{"formula": "Sr₂Mg₂Sb₃", "sg": "P1̄, No. 2", "case": "Vac(Sb)⁰ defect (3-fold site), periodic cell with 28 atoms", "xc": "MS0", "calculated widest gap near the Fermi level [eV]": 0.248, "calculated gap between filled and empty levels [eV]": 0.248}
{"formula": "WRh₃Al₂", "sg": "P4/mmm, No. 123", "xc": "r2SCAN+SOC", "volume [Å³/atom]": 13.6}
{"formula": "HfAg₄Zn₅", "sg": "P4/mmm, No. 123", "case": "(110) surface, 8.7 Å slab", "xc": "r2SCAN+D3(BJ)-ATM", "remark": "doubtful", "density of states within about 0.2 eV of the Fermi level [states/eV per atom]": 0.452}
{"formula": "Ba₈RhPtAg₂", "sg": "P2/m, No. 10", "case": "Vac(Ba)⁰ defect (next to 2 Ag and 1 Rh), periodic cell with 24 atoms", "xc": "r2SCAN", "mean outward shift of the defect site's first shell of neighbours [Å]": -0.585, "largest shift of a host atom [Å]": 1.077}